* Ba2LaSbO6 in R-3, rhombohedral, Sb monovacancy (V_Sb): DD-RSH-CAM transition level ε(1-/3-) measured from the VBM 3.31 eV, transition level ε(1-/3-) measured down from the CBM 3.92 eV, transition level ε(3-/5-) measured from the VBM 3.57 eV, transition level ε(3-/5-) measured down from the CBM 3.67 eV